{"compound": "Ti4Si3Ge", "space_group": "Pmmm", "method": "PET-OMat-S (machine-learned potential)", "volume [Å^3/atom]": 15.0}
{"compound": "WMoO6", "space_group": "P4mm", "system": "(001) biaxial strain, ε = +1.5%", "method": "PET-MAD-S 1.6 (machine-learned potential)", "volume [Å^3/atom]": 14.3}